DFT results

compound & system & theory & remark & outward kinetic energy left to the Se once it has escaped (estimated after a recoil of 6.472 eV) [eV] & outward kinetic energy left to the Se once it has escaped (estimated after a recoil of 9.323 eV) [eV] \\
\hline
two-dimensional WSe2 monolayer & recoil ejection of Se from the surface, kick 25° from the outward normal at a random open azimuth to the Se atom, which has 3 Se-W bonds to the surface and is outermost, 1.51 nm² cell at 0 K & r²SCAN molecular dynamics & not checked against measurements & 0.23 & 2.67 \\